Calculated properties

Crystal	Space group	Theory	Energy released on N<sub>2</sub> uptake [eV per molecule]	N<sub>2</sub> mass uptake (step 1) [%]
Ru<sub>7</sub>Sc<sub>4</sub>Ge<sub>6</sub>	#229	r2SCAN	4.72	2.6